Calculated properties

At the r2SCAN with HSE06 band edges level, a lanthanum-on-gallium antisite defect in orthorhombic perovskite LaGaO$_{3}$ shows a zero phonon line (electron capture at charge +1) of 4.47 eV, a relaxation energy (electron capture at charge +1) of 1.40 eV, a mean phonon energy (electron capture at charge +1) of 57 meV, a lower bound on the Huang Rhys factor (electron capture at charge +1) of 24.7, a classical barrier to nonradiative capture (electron capture at charge +1) of 1.67 eV and an emission peak if radiative (electron capture at charge +1) of 3.06 eV. According to r2SCAN with HSE06 band edges, a germanium-on-magnesium antisite defect in Ge1 Mg2 O4 (Pnma, No. 62) (Wyck. 4c, x/a = 0.22, y/b = 0.25, z/c = 0.49) (remark: further charges may be stable) has a zero phonon line (hole capture at charge 0) of 3.47 eV, a relaxation energy (hole capture at charge 0) of 1.33 eV, a mean phonon energy (hole capture at charge 0) of 62 meV, a lower bound on the Huang Rhys factor (hole capture at charge 0) of 21.4, a classical barrier to nonradiative capture (hole capture at charge 0) of 0.86 eV and an emission peak if radiative (hole capture at charge 0) of 2.14 eV. According to HSE06, the fluorine self-interstitial in rhombohedral AlF$_{3}$ has a zero phonon line (electron capture at charge 0) of 6.00 eV, a relaxation energy (electron capture at charge 0) of 2.59 eV, a mean phonon energy (electron capture at charge 0) of 51 meV, a lower bound on the Huang Rhys factor (electron capture at charge 0) of 50.3, a classical barrier to nonradiative capture (electron capture at charge 0) of 1.13 eV and an emission peak if radiative (electron capture at charge 0) of 3.42 eV. At the r2SCAN+rVV10 with HSE06 band edges level, Si on P's site in Sr3P4 (Fdd2) (site 16b at 0.08 0.5 1.0) shows a zero phonon line (hole capture at charge -1) of 0.86 eV, a relaxation energy (hole capture at charge -1) of 0.26 eV, a mean phonon energy (hole capture at charge -1) of 30 meV, a lower bound on the Huang Rhys factor (hole capture at charge -1) of 8.6, a classical barrier to nonradiative capture (hole capture at charge -1) of 0.35 eV and an emission peak if radiative (hole capture at charge -1) of 0.61 eV.